[PBEsol+DMFT] NbCoP (10-10) in P-62m, no. 189, 5.2 Å film: highest long-lived on-site d-electron moment in the paramagnetic (PM) phase = 0.412 μB, largest instantaneous d-shell moment m_inst = 1.808 μB, mass enhancement factor = 1.422
[PBEsol+DMFT] ZrRuSi in P21/m: highest long-lived on-site d-electron moment in the paramagnetic (PM) phase = 0.083 μB, largest instantaneous d-shell moment m_inst = 1.458 μB, mass enhancement factor = 1.080